First-principles data

Formula & Case & Method & min. d(Sn–Sn), intracluster [angstrom] & Closest contact with a surface O atom [angstrom] & q$_{B}$(cluster) [e] & Total Hirshfeld spin moment of the cluster [μB] & Adhesion energy of the cluster to the support, without cluster relaxation energy (positive = attractive) [eV] \\
\hline
Sn_4/(2×1)-O/Mo(110) (θ_O = 0.5 ML, O at 3-fold hollow sites) & lowest in energy among the heaped or upright isomers & r²SCAN+rVV10 & 2.86 & 2.18 & 1.02 & 0.0 & 5.88 \\